TiMg4N4 [P-43m, cubic]; PBE; bulk modulus K: 127 GPa
Cu2InScO4 [P-3m1]; SevenNet-0 (machine-learned potential); bulk modulus K: 129 GPa